Simulation summary

With r2SCAN meta-GGA, we obtain for B_i in alpha-quartz O2Si (charge +3, atom: B with 4 O at 1.50 to 1.51 Å, part of the defect) a ground-state Bader charge of B of 2.38 e.
Calculations on a B atom (bonded to 3 H, and to O of the surface) of intact adsorbed BH3 on am-Al2O3 with a surface OH concentration of 7.2 per nm² (coverage 0.90 per nm²) with r²SCAN on r²SCAN+rVV10 geometries (remark: one small patch, and a learned potential made the glass; the surface is metastable, as it has a lower form; a bond of the surface opens) yield a ground-state Bader charge of B of 1.90 e, a final-state Bader charge of B, including the core-hole charge of 0.34 e and a core-hole-induced increase in the adsorbate's Bader electron count (overestimates CT) of 0.37.
Calculations on B_Ga–O_As in zincblende AsGa in F-43m (charge +1, atom: B with 1 O at 1.32 Å and 2 As at 2.15 Å, part of the defect) with r2SCAN meta-GGA yield a ground-state Bader charge of B of 1.20 e.
With r2SCAN meta-GGA, we obtain for decohesion at a (0001) layer of interstitial boron atoms in Ru in P6_3/mmc (3.95 B per nm² or 1 per 4 primitive cells of the plane, neutral cell, cut between atomic planes 2.13 Å apart, with B in the crystal before cleaving) a partial charge on boron from Bader analysis of -0.10 e, a shortest B-Ru interatomic distance of 2.032 Å and an elongation along the sheet normal of 0.16 Å.
With r2SCAN meta-GGA, we obtain for Vac_N in BN in F-43m (charge +3) a q_Bader(B) averaged over 4 atoms 1.9 Å from the defect center of 2.19 e and a q_Bader(N) averaged over 12 atoms 2.5 Å from the defect center of -2.19 e.